Calculated properties

ZrNbO4F in P2221, orthorhombic / r2SCAN / ω_max: 966 cm-1 / maximum ωLO(Γ): 930 cm-1 / DOS-weighted average phonon frequency ωav: 354 cm-1 / TD derived from the average phonon frequency: 678 K / maximum phonon gap width Δω_max: 24 cm-1 / zero-point energy (ZPE): 65.8 meV/atom
Tl6SeI4 in P4/mnc, tetragonal / r²SCAN+rVV10 / ω_max: 144 cm-1 / maximum ωLO(Γ): 141 cm-1 / DOS-weighted average phonon frequency ωav: 56 cm-1 / TD derived from the average phonon frequency: 107 K / maximum phonon gap width Δω_max: 22 cm-1 / zero-point energy (ZPE): 10.4 meV/atom
BaSeO4 in P21/c, monoclinic / r2SCAN / ω_max: 937 cm-1 / maximum ωLO(Γ): 937 cm-1 / DOS-weighted average phonon frequency ωav: 357 cm-1 / TD derived from the average phonon frequency: 684 K / maximum phonon gap width Δω_max: 357 cm-1 / zero-point energy (ZPE): 66.3 meV/atom
MnZrSe3 in C2/m, monoclinic / r2SCAN / ω_max: 258 cm-1 / maximum ωLO(Γ): 250 cm-1 / DOS-weighted average phonon frequency ωav: 131 cm-1 / TD derived from the average phonon frequency: 252 K / maximum phonon gap width Δω_max: 0 cm-1 / zero-point energy (ZPE): 24.4 meV/atom
BaMg4Ge3 in P4/mmm / r2SCAN (remark: may be too low, without LO-TO splitting) / ω_max: 311 cm-1
TaGe2 in P6222, hexagonal / r2SCAN / ω_max: 262 cm-1 / DOS-weighted average phonon frequency ωav: 165 cm-1 / TD derived from the average phonon frequency: 316 K / maximum phonon gap width Δω_max: 0 cm-1 / zero-point energy (ZPE): 30.7 meV/atom / heat capacity per unit mass at constant volume and 298 K: 0.217 kJ/(kg K)
Ba4AgF10 in R-3m, rhombohedral / r2SCAN (remark: has imaginary modes; may be too low, without LO-TO splitting) / ω_max: 458 cm-1
hexagonal Rb2MnF6 / r²SCAN+U / ω_max: 667 cm-1 / DOS-weighted average phonon frequency ωav: 261 cm-1 / TD derived from the average phonon frequency: 501 K / maximum phonon gap width Δω_max: 154 cm-1 / zero-point energy (ZPE): 48.6 meV/atom / heat capacity per unit mass at constant volume and 298 K: 0.557 kJ/(kg K)
GeSi2As4 in I-42m, tetragonal / r2SCAN / ω_max: 433 cm-1 / maximum ωLO(Γ): 433 cm-1 / DOS-weighted average phonon frequency ωav: 212 cm-1 / TD derived from the average phonon frequency: 406 K / maximum phonon gap width Δω_max: 69 cm-1 / zero-point energy (ZPE): 39.4 meV/atom
Ba3ScRhO6 in R-3c, rhombohedral / r2SCAN / ω_max: 597 cm-1 / maximum ωLO(Γ): 597 cm-1 / DOS-weighted average phonon frequency ωav: 285 cm-1 / TD derived from the average phonon frequency: 546 K / maximum phonon gap width Δω_max: 14 cm-1 / zero-point energy (ZPE): 53.0 meV/atom
BaZnOTe in P63mc, hexagonal / r²SCAN+rVV10 / ω_max: 578 cm-1 / DOS-weighted average phonon frequency ωav: 175 cm-1 / TD derived from the average phonon frequency: 335 K / maximum phonon gap width Δω_max: 154 cm-1 / zero-point energy (ZPE): 32.5 meV/atom / heat capacity per unit mass at constant volume and 298 K: 0.266 kJ/(kg K)
Tl2SnCl6 in Fm-3m, cubic / r²SCAN+rVV10 / ω_max: 338 cm-1 / maximum ωLO(Γ): 332 cm-1 / DOS-weighted average phonon frequency ωav: 134 cm-1 / TD derived from the average phonon frequency: 257 K / maximum phonon gap width Δω_max: 61 cm-1 / zero-point energy (ZPE): 24.9 meV/atom
LiGdP4O12 in C2/c, monoclinic / r2SCAN / ω_max: 1342 cm-1 / maximum ωLO(Γ): 1330 cm-1 / DOS-weighted average phonon frequency ωav: 528 cm-1 / TD derived from the average phonon frequency: 1012 K / maximum phonon gap width Δω_max: 107 cm-1 / zero-point energy (ZPE): 98.1 meV/atom
Sr3MoO6 in R-3, rhombohedral / r2SCAN / ω_max: 755 cm-1 / DOS-weighted average phonon frequency ωav: 308 cm-1 / TD derived from the average phonon frequency: 590 K / maximum phonon gap width Δω_max: 53 cm-1 / zero-point energy (ZPE): 57.2 meV/atom / heat capacity per unit mass at constant volume and 298 K: 0.445 kJ/(kg K)
BaIrTeO6 in P312, trigonal / r2SCAN / ω_max: 692 cm-1 / DOS-weighted average phonon frequency ωav: 356 cm-1 / TD derived from the average phonon frequency: 683 K / maximum phonon gap width Δω_max: 87 cm-1 / zero-point energy (ZPE): 66.2 meV/atom / heat capacity per unit mass at constant volume and 298 K: 0.308 kJ/(kg K)
NiBi2 in C2/m, monoclinic / r²SCAN+rVV10 / ω_max: 215 cm-1 / DOS-weighted average phonon frequency ωav: 99 cm-1 / TD derived from the average phonon frequency: 190 K / maximum phonon gap width Δω_max: 17 cm-1 / zero-point energy (ZPE): 18.5 meV/atom / heat capacity per unit mass at constant volume and 298 K: 0.153 kJ/(kg K)
V2Si2O7 in P-1, triclinic / r²SCAN+U / ω_max: 1280 cm-1 / maximum ωLO(Γ): 1279 cm-1 / DOS-weighted average phonon frequency ωav: 485 cm-1 / TD derived from the average phonon frequency: 931 K / maximum phonon gap width Δω_max: 173 cm-1 / zero-point energy (ZPE): 90.2 meV/atom
TaCl4 in C2/m, monoclinic / r²SCAN+rVV10 / ω_max: 408 cm-1 / maximum ωLO(Γ): 408 cm-1 / DOS-weighted average phonon frequency ωav: 195 cm-1 / TD derived from the average phonon frequency: 373 K / maximum phonon gap width Δω_max: 51 cm-1 / zero-point energy (ZPE): 36.2 meV/atom
AgAsSeO6 in P312, trigonal / r2SCAN / ω_max: 751 cm-1 / maximum ωLO(Γ): 747 cm-1 / DOS-weighted average phonon frequency ωav: 407 cm-1 / TD derived from the average phonon frequency: 781 K / maximum phonon gap width Δω_max: 20 cm-1 / zero-point energy (ZPE): 75.7 meV/atom
SrCaMgBi2 in Cmc21, orthorhombic / r²SCAN+rVV10 / ω_max: 272 cm-1 / maximum ωLO(Γ): 256 cm-1 / DOS-weighted average phonon frequency ωav: 121 cm-1 / TD derived from the average phonon frequency: 232 K / maximum phonon gap width Δω_max: 0 cm-1 / zero-point energy (ZPE): 22.5 meV/atom
SrLa2HfO6 in R3, rhombohedral / r2SCAN / ω_max: 647 cm-1 / maximum ωLO(Γ): 639 cm-1 / DOS-weighted average phonon frequency ωav: 279 cm-1 / TD derived from the average phonon frequency: 535 K / maximum phonon gap width Δω_max: 39 cm-1 / zero-point energy (ZPE): 51.9 meV/atom
FeAl2B2 in P4/mbm, tetragonal / r2SCAN / ω_max: 857 cm-1 / DOS-weighted average phonon frequency ωav: 410 cm-1 / TD derived from the average phonon frequency: 786 K / maximum phonon gap width Δω_max: 163 cm-1 / zero-point energy (ZPE): 76.2 meV/atom / heat capacity per unit mass at constant volume and 298 K: 0.685 kJ/(kg K)
SnSe3 in P21/m, monoclinic / r²SCAN+rVV10 (remark: may be too low, without LO-TO splitting) / ω_max: 343 cm-1
K2Pt(NO2)3Cl3 in P21/m, monoclinic / r2SCAN / ω_max: 1597 cm-1 / maximum ωLO(Γ): 1595 cm-1